Ga$_{3}$Ir$_{4}$MgCa$_{2}$ [P$\bar{4}$m2, no. 115] was studied in r²SCAN, where its ΔE$_{f}$ equals -0.59 eV per atom. Re$_{2}$Ba$_{3}$LiO$_{9}$ [P$\bar{3}$m1, no. 164] was studied in r²SCAN, where its ΔE$_{f}$ equals -2.50 eV per atom. Within r²SCAN, IrK$_{2}$Te$_{3}$O$_{12}$ [C2/m, no. 12] is found to have a ΔE$_{f}$ of -1.25 eV per atom. Ag$_{6}$InO$_{11}$N [Fmm2, no. 42] was studied in r²SCAN, where its ΔE$_{f}$ equals -0.41 eV per atom. IrPd2In3 [Cmmm] was studied in r²SCAN, where its ΔE$_{f}$ equals -0.41 eV per atom. Sn$_{3}$RaBr$_{8}$ [R$\bar{3}$m, no. 166] was studied in r2SCAN+rVV10, where its ΔE$_{f}$ equals -1.16 eV per atom. Within r²SCAN, Al$_{3}$Mn$_{2}$ [P$\bar{1}$, no. 2] is found to have a ΔE$_{f}$ of -0.26 eV per atom. Experiment gives Al3Mn2 (phase not stated) a formation enthalpy of -15.3 kcal/mol (298 K). Rb$_{3}$SbCl$_{6}$ [P2$_{1}$/c, no. 14] was studied in r2SCAN+rVV10, where its ΔE$_{f}$ equals -1.84 eV per atom. PtCaSrBa$_{2}$ [P4/mmm, no. 123] was studied in r²SCAN, where its ΔE$_{f}$ equals -0.42 eV per atom. Within r²SCAN, InPt$_{3}$Mg$_{3}$ [R$\bar{3}$m, no. 166] is found to have a ΔE$_{f}$ of -0.73 eV per atom. ReSbO2F8 [P21/c] was studied in r2SCAN+rVV10, where its ΔE$_{f}$ equals -2.32 eV per atom. Within r²SCAN, Li7PtO6 [R3] is found to have a ΔE$_{f}$ of -1.69 eV per atom. AgPdY$_{2}$ [Fm$\bar{3}$m, no. 225] was studied in r²SCAN, where its ΔE$_{f}$ equals -0.59 eV per atom. Within r²SCAN, PmP$_{3}$O$_{9}$ [Cc, no. 9] is found to have a ΔE$_{f}$ of -2.69 eV per atom. Within r²SCAN, PdNi [C2/m, no. 12] is found to have a ΔE$_{f}$ of 0.03 eV per atom. C$_{10}$H$_{13}$NOS [P$\bar{1}$, no. 2] was studied in r2SCAN+rVV10, where its ΔE$_{f}$ equals -0.15 eV per atom. Mg8In3Ga2 [Cmmm] was studied in r²SCAN, where its ΔE$_{f}$ equals -0.10 eV per atom. Pu$_{3}$PaTl$_{3}$Se$_{8}$ [R$\bar{3}$m, no. 166] was studied in r2SCAN+rVV10, where its ΔE$_{f}$ equals -1.43 eV per atom. Within r²SCAN, Ga$_{4}$Pd$_{11}$Mg$_{9}$ [Cmmm, no. 65] is found to have a ΔE$_{f}$ of -0.67 eV per atom. Within r²SCAN, Zr$_{2}$AsPS$_{2}$ [Imm2, no. 44] is found to have a ΔE$_{f}$ of -1.44 eV per atom. Within r²SCAN, SrPtAl3 [I4mm] is found to have a ΔE$_{f}$ of -0.73 eV per atom. Within r²SCAN, ScAu6Zn5 [Cmmm] is found to have a ΔE$_{f}$ of -0.34 eV per atom. Sr$_{3}$GeO [Imma, no. 74] was studied in r2SCAN+rVV10, where its ΔE$_{f}$ equals -1.64 eV per atom. Al$_{4}$CuIrSc$_{2}$ [Amm2, no. 38] was studied in r²SCAN, where its ΔE$_{f}$ equals -0.72 eV per atom.